Fe2Co3PtNi2 (R3m)
functional: PBE
remark: doubtful: the cell and its end members may not have kept one structure
FeCo2Ni–FePt2Ni mixing energy (R3m endmembers as reference): 44.06 meV atom⁻¹